Calculated properties

According to DFT-PBE, B2 MgLi has a V/N of 20.2 Å³/atom.